DFT results

[DFT-HSE06] an O vacancy with added 2 H near the interface of amorphous Al2O3 on amorphous SiO2, 0.5 Å into the amorphous SiO2 from interface 1 (remark: one site in one model; not checked against measurements): E_bind(2 H) referenced to free atoms, positive for binding, q = 0 for both initial and final states = 4.95 eV, energy required to remove 2 H as free atoms, with EF at the CBM of amorphous Al2O3 = 5.68 eV
[HISS] a regular Sn-Al bond with added 2 H near the interface of amorphous Al2O3 on SnO(001), 0.7 Å into the SnO from interface 1 (remark: one site in one model; the passivant doesn't stay bonded at the defect; the defect moves or rebonds away from this site; not checked against measurements): dissociation energy into 2 free H atoms, Fermi level at the VBM of SnO = 5.63 eV, E_bind (positive = bound) referenced to 2 H atoms in vacuum, EF = (E_VBM + E_CBM)/2 of SnO = 5.23 eV, energy gained on binding 2 isolated hydrogen atoms, Fermi level at the CBM of SnO = 4.83 eV
[DFT-HSE06] an N vacancy with added 2 H near the interface of Al2O3 on GaN(0001), 1.5 Å into the GaN from interface 1, the Ga face, (0001), of GaN against Al2O3 (remark: one site in one model; not checked against measurements): E_bind(2 H) referenced to free atoms, positive for binding, q = 0 for both initial and final states = 4.10 eV, E_bind(2 H) referenced to free atoms, positive for binding, q = -1 for both initial and final states = 4.21 eV, E_bind(2 H) referenced to free atoms, positive for binding, q = -2 for both initial and final states = 4.50 eV
[DFT-HSE06] Ga vacancy with added 2 H near the interface of Al2O3 on As-terminated In0.5Ga0.5As(001), 5.4 Å inside the In0.5Ga0.5As from interface 1, where its top As-terminated (001) surface meets Al2O3 (remark: one site in one model; the defect moves or rebonds away from this site; not checked against measurements): E_bind(2 H) referenced to free atoms, positive for binding, q = +1 for both initial and final states = 4.56 eV, E_bind(2 H) referenced to free atoms, positive for binding, q = 0 for both initial and final states = 5.35 eV, dissociation energy into 2 free H atoms, Fermi level at the VBM of In0.5Ga0.5As = 4.56 eV, E_bind (positive = bound) referenced to 2 H atoms in vacuum, EF = (E_VBM + E_CBM)/2 of In0.5Ga0.5As = 5.02 eV, energy gained on binding 2 isolated hydrogen atoms, Fermi level at the CBM of In0.5Ga0.5As = 5.54 eV
[DFT-r2SCAN] an N vacancy with added 2 H near the interface of Si3N4 on the polar faces of Al0.25Ga0.75N, 1.4 Å into the Al0.25Ga0.75N from interface 1, the metal face, (0001), of Al0.25Ga0.75N against Si3N4 (remark: one site in one model; its depth differs with its charge; not checked against measurements): E_bind(2 H) referenced to free atoms, positive for binding, q = +1 for both initial and final states = 4.39 eV, E_bind(2 H) referenced to free atoms, positive for binding, q = 0 for both initial and final states = 3.93 eV, energy gained on binding 2 isolated hydrogen atoms, Fermi level at the CBM of Al0.25Ga0.75N = 4.09 eV
[DFT-HSE06] N vacancy with added 2 H near the interface of pseudomorphic Al0.25Ga0.75N on GaN(0001), 1.6 Å into the GaN from its (0001) gallium-face interface with Al0.25Ga0.75N (interface 1) (remark: one site in one model; the passivant doesn't stay bonded at the defect; its depth differs with its charge; not checked against measurements): E_bind(2 H) referenced to free atoms, positive for binding, q = +3 for both initial and final states = 5.36 eV, dissociation energy into 2 free H atoms, Fermi level at the VBM of GaN = 5.36 eV
[HISS] Si vacancy with added 2 H near the interface of nitrided SiO2 on 4H-SiC(11-20), 2.2 Å from interface 1, 4H-SiC side (remark: one site in one model; the defect moves or rebonds away from this site; includes a wider rearrangement of the stack; not checked against measurements): E_bind(2 H) referenced to free atoms, positive for binding, q = +2 for both initial and final states = 6.40 eV, E_bind(2 H) referenced to free atoms, positive for binding, q = +1 for both initial and final states = 6.91 eV, binding energy (positive if bound) relative to 2 free H atoms (Fermi level at the VBM of 4H-SiC) = 6.40 eV
[r2SCAN+rVV10] S-vacancy–2H complex near the interface of an amorphous Al2O3 overlayer on monolayer MoS2, 1.5 Å from interface 1 in monolayer MoS2 (remark: one site in one model; not checked against measurements): E_bind(2 H) referenced to free atoms, positive for binding, q = 0 for both initial and final states = 5.99 eV, binding energy (positive if bound) relative to 2 free H atoms (Fermi level at the VBM of monolayer MoS2) = 7.54 eV, binding energy (positive if bound) relative to 2 free H atoms (Fermi level at mid-gap of monolayer MoS2) = 6.14 eV